Computed values

crystal, case, method, remark, ⟨d(As–Cl)⟩ [Å], nHB donated to outer-shell waters, H-bond count with outer waters (solute as acceptor)
aqueous [AsCl4]⁻, "seesaw, singlet", B3LYP-D4/C-PCM with 12 explicit outer waters, a species often fell apart among outer waters, 2.443, 0.00, 5